Task: estimate the r2SCAN+U result for monoclinic Ba2Ni2ClF7 (P2_1/m).
Answer: average vibrational frequency of the barium atoms 99 1/cm, average vibrational frequency of the nickel atoms 229 1/cm, average vibrational frequency of the chlorine atoms 169 1/cm and average vibrational frequency of the fluorine atoms 269 1/cm

Task: estimate the r2SCAN+rVV10 result for monoclinic CuSn2As3 (Cc).
Answer: first moment of the normalized phonon density of states 152 1/cm, equivalent Debye temperature for the first phonon frequency moment 292 K, largest gap in the phonon spectrum 0 1/cm, phonon zero-point energy EZP 28.3 meV per atom and heat capacity per unit mass at constant volume and 298 K 0.270 J g⁻¹ K⁻¹

Q: What does r2SCAN+rVV10 give for tetragonal CsCd4P3 (P4/mmm)?
A: The average vibrational frequency of the cesium atoms is 51 1/cm, the average vibrational frequency of the cadmium atoms is 91 1/cm and the average vibrational frequency of the phosphorus atoms is 221 1/cm.

Task: estimate the r2SCAN+U+rVV10 result for RbVCl3 (P63/mmc).
Answer: average vibrational frequency of the rubidium atoms 58 1/cm, average vibrational frequency of the vanadium atoms 215 1/cm and average vibrational frequency of the chlorine atoms 173 1/cm

Task: estimate the r2SCAN+rVV10 result for rhombohedral NaAcPo2 (R-3m).
Answer: average vibrational frequency of the sodium atoms 116 1/cm, average vibrational frequency of the actinium atoms 74 1/cm and average vibrational frequency of the polonium atoms 65 1/cm

Q: What does r2SCAN give for YScIrO6 (P-31c)?
A: The average vibrational frequency of the yttrium atoms is 160 1/cm, the average vibrational frequency of the scandium atoms is 265 1/cm, the average vibrational frequency of the iridium atoms is 200 1/cm and the average vibrational frequency of the oxygen atoms is 438 1/cm.

Q: What does r2SCAN+rVV10 give for monoclinic Cd3Se2S (Cc)?
A: The average vibrational frequency of the cadmium atoms is 99 1/cm, the average vibrational frequency of the selenium atoms is 150 1/cm and the average vibrational frequency of the sulfur atoms is 247 1/cm.

Task: estimate the r2SCAN+rVV10 result for trigonal Nb3SeBr7 (P3m1).
Answer: average vibrational frequency of the niobium atoms 204 1/cm, average vibrational frequency of the selenium atoms 190 1/cm and average vibrational frequency of the bromine atoms 135 1/cm